Task: estimate the DFT (r2SCAN) result for Na₂LiTi₃C₃ in #63.
Answer: highest magnetic moment on any atom 0.42 μ_B, saturation magnetization 0.00 T and energy by which FM order is favored over the best competing order -113 meV per magnetic atom

Task: estimate the hybrid DFT (HSE06) result for HfTi₃O₈ in #13.
Answer: net magnetic moment μ 0.00 μB per atom